Simulation summary

* Hg2SnSiP4 (Ama2): CAM-B3LYP (remark: doubtful: it includes the strain energy of another functional's geometry) energy relative to the ordered I-4 structure 61.65 meV atom⁻¹
* BeZnSiGeAs4 (C2), C2 order: PBEsol+D3(BJ) (remark: doubtful: it includes the strain energy of another functional's geometry) energy relative to the ordered I-4 structure -2.544 meV atom⁻¹
* BiGa2AlN4 (Ama2): revPBE0 (remark: doubtful: it includes the strain energy of another functional's geometry) energy relative to the ordered I-4 structure 1.503 meV atom⁻¹
* ordered Cd0.25Hg0.25Zn0.5S (#42): N12 energy relative to the ordered I-4 structure 10.75 meV atom⁻¹
* ordered Mg0.5Hg0.5SiAs2 (#42): N12-SX (remark: doubtful: it includes the strain energy of another functional's geometry) energy relative to the ordered I-4 structure 91.02 meV atom⁻¹
* ordered Sn0.25Ge0.5Si0.25C (#39): PBEsol energy relative to the ordered I-4 structure 5.261 meV atom⁻¹
* In2AgLiSe4 (#40): PBEsol energy relative to the ordered I-4 structure 42.20 meV atom⁻¹
* GaCuSiSe4 (#40): LDA (remark: doubtful: it includes the strain energy of another functional's geometry) energy relative to the ordered I-4 structure 48.75 meV atom⁻¹
* Cu2InBSe4 (Fmm2): r2SCAN0 (remark: doubtful: it includes the strain energy of another functional's geometry) energy relative to the ordered I-4 structure 4.248 meV atom⁻¹
* GaTlLi2Se4 (#40): CAM-B3LYP (remark: doubtful: it includes the strain energy of another functional's geometry) energy relative to the ordered I-4 structure 40.99 meV atom⁻¹
* ordered ZnSe0.25S0.25Te0.5 (#42): HSE06 energy relative to the ordered I-4 structure 16.10 meV atom⁻¹
* GaHg2CuSe4 (#42): mBEEF (remark: doubtful: it includes the strain energy of another functional's geometry) energy relative to the ordered I-4 structure 11.76 meV atom⁻¹
* CaMgPb2P4 (I-42m): AM05 (remark: doubtful: it includes the strain energy of another functional's geometry) energy relative to the ordered I-4 structure 24.59 meV atom⁻¹
* ordered CdSn0.5Si0.5As2 (#40): r2SCAN energy relative to the ordered I-4 structure 39.13 meV atom⁻¹
* HgCuAgGeTe4 (#5), C2 order: N12 (remark: doubtful: it includes the strain energy of another functional's geometry) energy relative to the ordered I-4 structure 65.12 meV atom⁻¹
* ordered Cd2Se0.5S0.5Po (#39): LDA (remark: doubtful: it includes the strain energy of another functional's geometry) energy relative to the ordered I-4 structure 1.154 meV atom⁻¹
* In2AgNaSe4 (#42): MS0 (remark: doubtful: it includes the strain energy of another functional's geometry) energy relative to the ordered I-4 structure 12.69 meV atom⁻¹
* ordered AgCl0.5I0.25Br0.25 (#42): HSE06 energy relative to the ordered I-4 structure 1.576 meV atom⁻¹
* ordered HgSn0.5Si0.5As2 (#39): r2SCAN (remark: doubtful: it includes the strain energy of another functional's geometry) energy relative to the ordered I-4 structure 49.24 meV atom⁻¹
* CuAg2PS4 (#40): HSE06 energy relative to the ordered I-4 structure 11.77 meV atom⁻¹
* PbSnBeMgAs4 (#5), C2 order: TM (remark: doubtful: it includes the strain energy of another functional's geometry) energy relative to the ordered I-4 structure -6.691 meV atom⁻¹
* ZnLi2GeS4 (#42): PBEsol energy relative to the ordered I-4 structure 18.14 meV atom⁻¹